First-principles data

A surface Al atom (bonded to 4 O, and to C of the adsorbate; 1.4 Å below the adsorbate-free surface's top heavy atom) beside reacted C2H2 (turned into C2H3O (with OH from the slab, on Al)) on amorphous Al<sub>2</sub>O<sub>3</sub> surface at a coverage of 7.2 OH per nm² (adsorbate coverage of 0.90 per nm²) was studied in HSE06 ΔSCF on r2SCAN+rVV10 geometries (remark: one small patch, and a learned potential made the glass; the surface is metastable, as it has a lower form; its calibration, in a metal, may not carry over; other products may be lower), where its BE(Al 2p3/2) relative to E<sub>vac</sub> of the surface prior to adsorption (single-line experimental calibration) equals 79.07 eV.